Calculated properties

IrPd4Pt15 (P4/mmm)
functional: r2SCAN meta-GGA
mean Bader basin volume (Ir): 14.8 Å³
mean Bader basin volume (Pd): 13.5 Å³
mean Bader basin volume (Pt): 15.6 Å³

BaPt(AsO4)2 (P-3)
functional: r2SCAN meta-GGA
energy above hull: 26 meV/atom
cohesive energy: 4.58 eV/atom
density: 6.02 g/cm³
formation energy with spin-orbit coupling: -1.575 eV/atom

Tl2SrPuCl8 (P2/m)
functional: r²SCAN+rVV10 shifted to the HSE06 gap
calculated onset above band gap: 0.09 eV
onset of direct absorption at 10 per μm: 4.85 eV
direct absorption at 589 nm: 3.8 per μm
efficiency of an ideal solar cell 0.5 μm thick by direct absorption: 27.5 %

KFe(CO)3(CN)3 (R-3), Mössbauer signal from 57Fe nuclei
functional: r²SCAN+rVV10
isomer shift against α-iron (Fe): -0.31 mm/s
quadrupole splitting (Fe): -0.13 mm/s
field gradient Vzz (Fe): -0.79 ×10²¹ V/m²
field gradient's asymmetry (Fe): 0.00

CaYInCl6 (P-31c)
functional: r²SCAN+rVV10
nearest neighbours (Y–Cl): 2.64 Å
nearest neighbours (Ca–Cl): 2.73 Å
nearest neighbours (In–Cl): 3.14 Å

Ba2SrCrN4 (Pmmn)
functional: HSE06 hybrid DFT
calculated band gap: 1.96 eV

Cs2MnP2Se6 (P21/c)
functional: r²SCAN+rVV10
bulk modulus: 19 GPa

NaLiTlSb (F-43m)
functional: r2SCAN meta-GGA
electrons per atom (filled shells, Tl 6s): 1.8
band centre from the valence band top (filled shells, Tl 6s): -5.76 eV
electrons per atom (filled shells, Tl 6p): 1.7
electrons per atom (filled shells, Sb 5s): 1.7
band centre from the valence band top (filled shells, Sb 5s): -8.35 eV
electrons per atom (filled shells, Sb 5p): 4.1

ScMo2B2 (P4/mbm)
functional: r2SCAN meta-GGA
plasma frequency: 4.09 eV
rms Fermi velocity: 4.74 ×10⁵ m/s
resistivity times mean free path: 14.8 ×10⁻¹⁶ Ω m²
lowest plasma frequency: 3.55 eV
highest plasma frequency: 5.01 eV
resistivity times mean free path along best axis: 10.7 ×10⁻¹⁶ Ω m²

CaSc2Pd9 (R-3m)
functional: r2SCAN meta-GGA
resistivity times mean free path along worst axis: 22.2 ×10⁻¹⁶ Ω m²

WPt (Pmma)
functional: r2SCAN meta-GGA
mean Bader basin volume (W): 13.6 Å³
mean Bader basin volume (Pt): 16.9 Å³

BaCa2SbP (P4mm)
functional: r²SCAN+rVV10
nearest neighbours (Ca–P): 2.75 Å
nearest neighbours (Ba–P): 3.06 Å
nearest neighbours (Ca–Sb): 3.25 Å

Au2PdSn (P4/mmm)
functional: r2SCAN meta-GGA
volume: 17.8 Å³ per atom

ordered Zr0.5Ti0.5Al (P4/mmm)
functional: r2SCAN meta-GGA
resistivity times mean free path along worst axis: 17.5 ×10⁻¹⁶ Ω m²

Cs5Sb2I2 (Cmce)
functional: r²SCAN+rVV10
electrons per atom (filled shells, Cs 5p): 6.0
band centre from the Fermi level (filled shells, Cs 5p): -9.84 eV
electrons per atom (filled shells, Sb 5s): 1.8
band centre from the Fermi level (filled shells, Sb 5s): -8.26 eV
electrons per atom (filled shells, Sb 5p): 4.1
band centre from the Fermi level (filled shells, Sb 5p): -1.34 eV

Na2CuP (Cmcm)
functional: r2SCAN meta-GGA
distance to the next valence band: 0.08 eV

FeSc7Br12 (R-3)
functional: r²SCAN+rVV10
formation energy: -1.64 eV per atom

DyRu4B4 (I41/acd)
functional: r2SCAN meta-GGA
mean interband ε2 from 800 to 2500 nm: 29

Ag3Al (I4/mmm)
functional: r2SCAN meta-GGA
permittivity at 633 nm (ε1): -13
permittivity at 633 nm (ε2): 8.3

beta-SnB4O7, Mössbauer signal from 119Sn nuclei
functional: r2SCAN meta-GGA
isomer shift against CaSnO3 or SnO2 (Sn): 4.25 mm/s
quadrupole splitting (Sn): 0.98 mm/s
field gradient Vzz (Sn): -11.7 ×10²¹ V/m²
field gradient's asymmetry (Sn): 0.30

CrICl2 (C2/m)
functional: r²SCAN+U+rVV10
field gradient Vzz (Cr): -0.35 ×10²¹ V/m²
field gradient's asymmetry (Cr): 0.70
quadrupole coupling size (Cr): 1.28 MHz
highest NQR line (Cr): 0.693 MHz
field gradient Vzz (I): -48.0 ×10²¹ V/m²
field gradient's asymmetry (I): 0.19

YRuRhGa2 (I-4m2)
functional: r2SCAN meta-GGA
unscreened plasma energy of free electrons: 2.43 eV
least unscreened plasma energy over polarisations: 2.02 eV
lowest plasmon: 14.51 eV
plasmonic quality −ε1/ε2 at 633 nm: 0.09
sunlight absorbed by an opaque piece: 43 %
daylight through a 10 nm film: 27 %

Ag3Mn(PO4)2 (P-1)
functional: r²SCAN+U
electrons per atom (filled shells, Ag 4d): 9.9
band centre from the valence band top (filled shells, Ag 4d): -2.22 eV
electrons per atom (filled shells, Mn 3d): 4.9
band centre from the valence band top (filled shells, Mn 3d): -3.97 eV
electrons per atom (filled shells, P 3p): 1.1
band centre from the valence band top (filled shells, P 3p): -6.20 eV

Ta2FePd (P4/mmm)
functional: r2SCAN meta-GGA
formation energy: -0.11 eV per atom